Simulation summary

crystal	symmetry	system	experimental value	theory	remark	result
(001)-oriented VNiPt₂ surface	Pmmn, orthorhombic	spin-unpolarized	-	r2SCAN	-	surface energy 2.0 J/m2
Ir₃Te₈	P2/m, monoclinic	-	-	r2SCAN	-	ratio of the second-greatest to the greatest of the three principal plasma energies 0.93; share of sunlight that a flat surface absorbs 53 %; plasmonic quality −ε1/ε2 at 1550 nm 0.05; reflectance at 1550 nm 57 %; contrast of the reflectance between polarisations at 1550 nm 10 points
ZnO	P4₂/mnm, tetragonal	temperature: 300	ZnO (P63mc): thermal conductivity = 54 W/(m K) (single crystal, along c, 300 K); ZnO (wurtzite, P63mc): thermal conductivity = 60 W/(m K) (in the basal plane)	Boltzmann equation in PET-MAD, on a structure that the potential relaxed and DFT didn't	-	share of the lattice thermal conductivity that is tunnelling between modes at 300 K by the Boltzmann equation in a learned potential 0.66 %; share of the heat-carrying phonons' scattering that is by four-phonon collisions at 300 K by the Boltzmann equation in a learned potential 9.3 %; free path beyond which half of the heat is carried at 300 K by the Boltzmann equation in a learned potential 101.4 nm; lattice thermal conductivity along a at 300 K by the Boltzmann equation in a learned potential 25.71 W/(m K); lattice thermal conductivity along b at 300 K by the Boltzmann equation in a learned potential 25.71 W/(m K); lattice thermal conductivity along c at 300 K by the Boltzmann equation in a learned potential 32.47 W/(m K)
LaTmSc₂O₆	Pmc2₁, orthorhombic	-	-	a fit to the RPA's screening (on r2SCAN's bands)	-	inverse range of the screening 1.45 Å⁻¹
Nb₂VB₆	R3̄m, rhombohedral	-	-	r2SCAN	-	largest atomic moment 1.04 μB; magnetisation 0.00 T; size of the spin polarisation at Fermi level 0.00 %; lead of parallel spins over the best other order -36.9 meV per magnetic atom
TaNb₆Al	R3̄m, rhombohedral	-	-	r2SCAN	-	density 8.95 g/cm³; cohesive energy 6.33 eV/atom; states at Fermi level 1.069 per eV per atom
Pr₅OsTl₂	Pbam, orthorhombic	-	-	r2SCAN	4f moments left out	magnetic moment 0.0 μB/atom
Al16SiSb15	I-43m	-	-	r2SCAN, quasi-harmonic to first order	-	mean linear thermal expansion at 300 K by r2SCAN 4.7 10⁻⁶/K; mean linear thermal expansion from 300 to 1000 K by r2SCAN 5.5 10⁻⁶/K; mean Grüneisen parameter at 300 K by r2SCAN 0.60; thermal pressure coefficient at 300 K by r2SCAN 0.78 MPa/K
CaSi₄(CN₂)₃N₄	P2, monoclinic	-	-	PBE0	-	magnetic moment 0.0 μB/atom
OsTc₃N₂	P6̄m2, hexagonal	-	-	r2SCAN	-	volume 11 Å³/atom
Y4N3S	R-3m	-	-	r2SCAN+rVV10	-	shear modulus 104 GPa; Young's modulus 252 GPa
RbSbO₂	C2/c, monoclinic	-	-	r2SCAN+rVV10	-	density 4.92 g/cm³; cohesive energy 4.01 eV/atom
Ba₄Sr₄PbFe₄Sn₂O₁₆Cl₆	P4̄m2, tetragonal	-	-	r2SCAN+U	-	theoretical band gap 2.4 eV
CoZn₃	P6₃/mmc, hexagonal	-	-	r2SCAN	-	volume 13 Å³/atom
2H-WTe₂	-	-	-	HSE06	-	theoretical least direct gap 1.40 eV
CdZn₃BiSb₇	P2₁, monoclinic	-	-	HSE06	-	theoretical least direct gap 1.04 eV
Y₃Pd₇Au₂	Cmmm, orthorhombic	spin-orbit: if heavy	-	the bands' velocities (r2SCAN, with PBEsol's spin-orbit correction)	-	plasma energy in r2SCAN, with any correction for spin-orbit coupling 3.49 eV
MgZnGeO₄	Imma, orthorhombic	-	-	HSE06	-	density-of-states mass of the electrons in HSE06 0.30 mₑ; complexity factor of the electrons in HSE06 1; electron mass in HSE06, in the lightest direction 0.29 mₑ; electron mass in HSE06, in the heaviest direction 0.33 mₑ; least vertical distance from the electrons' band to the next, near its edge, in HSE06 1.78 eV; assured complexity factor of the electrons in HSE06 1
Y₂Mg₁₇	R3̄m, rhombohedral	-	-	r2SCAN	-	highest zone-centre line's slope with pressure 10.99 cm⁻¹ per GPa; highest zone-centre line's Grüneisen parameter 1.31; highest Raman-active line's slope with pressure 10.17 cm⁻¹ per GPa; least Grüneisen parameter of a zone-centre line above 50 cm⁻¹ 0.46; bulk modulus under hydrostatic pressure 41 GPa
Tl₂GaGe₃SiBO₁₂	I4̄, tetragonal	-	-	r2SCAN	-	density 5.20 g/cm³; cohesive energy 5.15 eV/atom
TiWN2	P63/mmc	(10-10) surface	-	PBEsol	-	work function 3.9 eV
GaAlGeSiAs₂	P6₃mc, hexagonal	-	-	r2SCAN+rVV10	-	formation energy -0.3 eV/atom
Rb₁₀Cu₂Cd₃Sn₃Sb₂	Cmcm, orthorhombic	-	-	r2SCAN	-	shear modulus 6 GPa; Young's modulus 15 GPa
Cu₂SiO₄	I4₁/amd, tetragonal	temperature: 300	-	Boltzmann equation in the hybrid HSE06	without scattering by spins	mean lattice thermal conductivity at 300 K by the Boltzmann equation in HSE06 19.12 W/(m K); lattice thermal conductivity in HSE06 at 300 K in the worst direction 5.57 W/(m K); ratio of the lattice thermal conductivity in HSE06 at 300 K in the best direction to that in the worst 4.7
VO2	Pbca	temperature: 300	-	Boltzmann equation in r2SCAN+U	-	mean width of the phonons, as a share of their frequency, in r2SCAN+U at 300 K 1.4 %; share of the lattice thermal conductivity that is tunnelling between modes at 300 K by the Boltzmann equation in r2SCAN+U 4.91 %
LuMgHf₂N₄	Imma, orthorhombic	-	-	r2SCAN, for the best-conducting or the mean polarisation	-	energy of the lowest plasmon for the best-conducting or the mean polarisation 1.90 eV
(111)-oriented KSr₂V₄Si₂N₁₁ surface	P4bm, tetragonal	-	-	r2SCAN	may be polar	surface energy 1.4 J/m2
La3IrO7	Cmcm	-	-	r2SCAN	-	largest atomic moment 0.82 μB; magnetisation 0.00 T; lead of parallel spins over the best other order -20 meV per magnetic atom
(110)-oriented ScNbO₄ surface	I4₁/a, tetragonal	-	-	r2SCAN	-	surface energy 1.0 J/m2
BeS	Imm2, orthorhombic	-	BeS (F-43m): bulk modulus = 105 GPa	r2SCAN	-	bulk modulus 75 GPa
CsDySb₂Te₅	Pnma, orthorhombic	-	-	r2SCAN+rVV10	-	formation energy -0.8 eV/atom
Ba2AgInP2H2	Pmna	-	-	r2SCAN	-	shear modulus 26 GPa; Young's modulus 66 GPa